Simulation summary

Compound & Symmetry & Case & Functional & Remark & Result \\
\hline
Ga4Al2N5P & Cm & neutral Ga vacancy (site 1 of 4), 36-atom cell, from the pure elements & PBEsol & - & E$_{form}$ 5.47 eV \\
La$_3$Co$_2$Ga$_3$ (010) surface & C2/m & 8.7 Å film & r2SCAN & - & mean nearest-neighbour distance 2.506 Å; height difference between the highest and lowest nuclei in the film 7.438 Å; minimum nearest-neighbour distance 2.155 Å \\
La$_2$Rh$_2$Ga (110) surface & Cmce & 10.1 Å film & HSE06 & - & work function φ 3.06 eV \\
BaSrCa$_2$Sb$_2$O (100) surface & I4mm & 4.8 Å film & r2SCAN & - & ionization energy 2.43 eV \\
Hf$_3$TiS$_8$ & R$\bar{3}$m & 2D slab, 3 layers & HSE06+D3 & - & mean nearest-neighbour distance 2.475 Å; thickness between the outermost atoms 15.24 Å; average interlayer distance d 6.168 Å \\
Fe$_4$Al$_3$Si & P4/mmm & Pb$_{\mathrm{Al}}$ defect (14-fold site), 1 in 12 & MACE-MPA-0 (machine-learned potential) & - & ΔE$_{sub}$ 3.51 eV \\
Li$_3$Ba$_2$NbN$_4$ (001) surface & C2/c & 19.1 Å film & HSE06 & - & ionization energy 3.47 eV \\
NbTi$_2$Mo$_2$S$_{10}$ & Cm & V$_{\mathrm{S}}^{0}$ defect (site 4 of 10), 30-atom cell & rVV10 & - & density of states within about 0.4 eV of the Fermi energy 0.499 states/eV per atom \\
BaCuAs & P2$_1$3 & O$_{\mathrm{i}}^{0}$ defect, 24-atom cell, from the pure elements & r2SCAN & - & E$_{form}$ -2.45 eV \\
Sc3NiGa3Ge2 & P-62m & (10-10) surface, 5.7 Å film & r2SCAN & - & density of states within about 0.2 eV of the Fermi energy 0.349 states/eV per atom \\
SrLa$_2$Cu$_6$ & - & (10$\bar{1}$0) slab, about 13 Å thick ({11-20} on the underlying hexagonal axes), with Li for the outermost Cu & WC & - & calculated electronic band gap 0.00 eV \\
Hf3ZrRh4Cu4Zn4 & I222 & - & r2SCAN & - & volume 14.9 Å³/atom \\
Mo$_2$CoNi$_2$Si$_4$ (10$\bar{1}$0) surface & P$\bar{3}$m1 & 6.5 Å film & SG4 & doubtful: it includes the strain energy of another functional's geometry & specific surface energy 2.14 J/m² \\
HfFeIrGa (110) surface & F$\bar{4}$3m & 8.7 Å film & r2SCAN & - & work function φ 4.34 eV \\
Sr2Cu3S2O3 & Imm2 & - & r2SCAN & - & volume 15.6 Å³/atom \\
CdZnGe$_2$O$_6$ (001) surface & C2/c & 10.6 Å film & r2SCAN & - & ionization energy 7.09 eV \\